Formula	Symmetry	Case	Functional	Surface energy [J/m2]
RuAl2	I4/mmm	(105) surface	r2SCAN	2.04
(210)-oriented Hf₂TiO₆ surface	Pbcn, No. 60	-	r2SCAN	1.44